Calculated properties

C11b MoSi$_{2}$, (110) facet
functional: PET-MAD, on structures that it relaxed and DFT didn't
remark: on (110), next to Mo and Si
dissociative adsorption energy of H$_{2}$ with fragments on neighboring sites, relaxed and evaluated with a machine-learned potential: -0.52 eV

orthorhombic PtSi$_{2}$ in No. 58, (101) facet
functional: PET-MAD, on structures that it relaxed and DFT didn't
remark: on (101), next to Pt and Si
dissociative adsorption energy of H$_{2}$ with fragments on neighboring sites, relaxed and evaluated with a machine-learned potential: -0.05 eV